pristine W(110), surface W atom (bonded to 10 W, and to C of the adsorbate; level with the adsorbate-free surface's top heavy atom) beside the adsorbed product of the step AlMe2(OiPr) → AlMe(OiPr)* + Me*, θ = 0.88 nm⁻²
functional: r2SCAN on r2SCAN+rVV10 geometries
remark: the product may have lower forms
ground-state partial charge on W from Bader analysis: 0.21 e
final-state Bader charge of W, including the core-hole charge: -0.37 e